Calculated properties

[WC] iron disilicide, (110)-cut slab, t ≈ 8 Å, outermost Fe atoms replaced with Co: DOS near E_F (about ±0.2 eV) = 0.767 states/eV per atom
[r2SCAN+D3(BJ)-ATM] TiSi3C4 [Cm] (remark: doubtful): effective mass of electrons = 0.71 m_e
[vdW-DF3-opt2] Ca₂PdAl₃ [P6₃/mmc, no. 194], (101̄0) facet, 14.5 Å thin film (remark: doubtful: it includes the strain energy of another functional's geometry): E_surf = 0.98 J/m2
[HSE06] Sr₂Sn₂Bi, (110)-cut slab, slab thickness of about 9 Å, indexed in the ordered cell, Sn atoms nearest the surface replaced with In: computed energy gap = 0.00 eV
[LDA] TiNbAl₆ [P4/mmm, no. 123]: DOS near E_F (about ±0.4 eV) = 0.588 states/eV per atom
[optB88-vdW] Sc₅SiS₅ [C2/m, no. 12], hafnium-on-scandium substitution (Hf_Sc) (site 1 of 3), 1-in-20 replacement: DOS near E_F (about ±0.4 eV) = 0.250 states/eV per atom
[LAK] Mg2ScPd [Cmcm], Ta substituting for Sc, 1 in 6: DOS near E_F (about ±0.4 eV) = 0.605 states/eV per atom
[HSE06] Ca₃Ag₂Ge₄ [C2/m, no. 12]: DOS near E_F (about ±0.4 eV) = 0.282 states/eV per atom
[GGA-PBEsol] NbRh [Pmma, no. 51], (110) facet, 3.7 Å thin film: E_surf = 2.63 J/m2
[GGA-PBEsol] VCr₂Mn [I4/mmm, no. 139]: softest optical mode frequency at q = 0 (negative if unstable) = 169.0 cm⁻¹
[GGA-PBEsol] RbCaH₆N₃ [C2/c, no. 15]: a-axis lattice constant = 7.053 Å, b-axis lattice constant = 11.61 Å, unit cell dimension c = 6.604 Å
[r²SCAN] Pt2Te3Se [Pmc21]: DOS near E_F (about ±0.4 eV) = 0.356 states/eV per atom
[LDA] TiS2 [I41/amd], Al substituting for Ti, 1 in 8: substitution energy E_sub = 2.20 eV
[r²SCAN] Ba₂S [P4/nmm, no. 129]: a-axis lattice constant = 4.553 Å, unit cell dimension c = 12.81 Å
[HSE06] AgPbAsS3 [P21/c], (001) surface, 3.6 Å film: computed minimum direct energy gap = 2.556 eV
[PET-OMat-S (machine-learned potential)] HgMgSe₂ [I4̄2d, no. 122]: second-order elastic constant C44 = 21.73 GPa, ν_H = 0.343, longitudinal wave velocity of the polycrystalline aggregate = 3.394 km/s, aggregate shear-wave velocity V_S = 1.659 km/s, Debye temperature from elastic wave velocities = 181.1 K
[r²SCAN] Y₈ZnAl₂ [C2/m, no. 12], (010) facet, 7.6 Å thin film: DOS near E_F (about ±0.2 eV) = 1.185 states/eV per atom
[r²SCAN] quadruple perovskite LuFe₄Cu₃O₁₂, mercury-on-copper substitution (Hg_Cu), 1-in-6 replacement (remark: doubtful): DOS near E_F (about ±0.4 eV) = 0.227 states/eV per atom, DOS spin polarization near E_F = 27.29 %, net spin magnetisation per cell = 28.9 Bohr magnetons, maximum site-projected spin moment = 3.480 Bohr magnetons
[PET-MAD-S 1.6 (machine-learned potential)] Ba₆Sr₅CaMg₄ [C2/m, no. 12]: isotropic shear modulus μ (Hill approximation) = 8.14 GPa, Hill-averaged Young's modulus = 19.57 GPa, frequency of the highest optical mode at Γ in the computed cell = 154.9 cm⁻¹, mixing enthalpy with respect to Immm Ba₃Sr₃Mg₂ and Immm Ba₃Ca₃Mg₂ = 1.009 meV atom⁻¹, ν_H = 0.202, longitudinal wave velocity of the polycrystalline aggregate = 2.725 km/s
[HSE06] CaRu₂P₂ [I4/mmm, no. 139], neutral calcium vacancy defect (Vac_Ca), supercell of 25 atoms: DOS near E_F (about ±0.4 eV) = 0.270 states/eV per atom
[GGA-PBEsol] Ag₇Cu₂ [P3̄m1, no. 164]: computed energy gap = 0.00 eV
[BEEF-vdW] ZnCdHgO₃ [C2/m, no. 12]: formation energy per atom = -0.85 eV per atom
[r²SCAN] Sr₃Al₂P₄ [C2/c, no. 15], arsenic-on-phosphorus substitution (As_P) (site 1 of 2), 1-in-16 replacement: a-axis lattice constant = 13.23 Å, b-axis lattice constant = 10.20 Å, unit cell dimension c = 6.686 Å, ⟨d⟩ from the doped site to its 2 NNs = 2.512 Å, relative change in volume per atom = 0.488 %
[r2SCAN+D3(BJ)] niobium(IV) telluride [P6₃/mmc, no. 194], two-dimensional crystal, 1 monolayer: cleaving energy = 0.53 J/m2
[HSE12s] CaSc₄Pd₅, (110)-cut slab, slab thickness of about 9 Å, surface indexed in the ordered cell: computed energy gap = 0.00 eV
[r2SCAN+D3(BJ)] VSnS4 [Pmn21], sheet, 2 layers: net magnetic moment μ = 0.17 μB/atom
[GGA-PBEsol] YSc2In3Se6 [C2/m], Pb substituting for In (site 1 of 2), 1 in 9 (remark: doubtful: the moment doesn't fit the electron count, so bands are partly filled on this k-mesh): computed HOMO-LUMO energy gap ΔE_HL = 0.000 eV
[GGA-PBEsol] VNi₁₂Sb₃ [P4/mmm, no. 123]: formation energy per atom = -0.18 eV per atom
[HSE06] Ti5GeSb2 [I4/mcm], (101) surface, 11.5 Å film: vacuum work function = 3.89 eV
[MGGAC] Hf₄Fe [I4/m, no. 87]: DOS near E_F (about ±0.2 eV) = 0.908 states/eV per atom, DOS spin polarization near E_F = 1.37 %, maximum site-projected spin moment = 0.984 Bohr magnetons
[AM05] BaLaCuS₃ [P2₁/m, no. 11], (010) facet, 6.1 Å thin film: computed minimum direct energy gap = 1.073 eV
[OFR2] Ca3Zn [Pnma], (010) surface, 14.9 Å film: DOS near E_F (about ±0.2 eV) = 1.072 states/eV per atom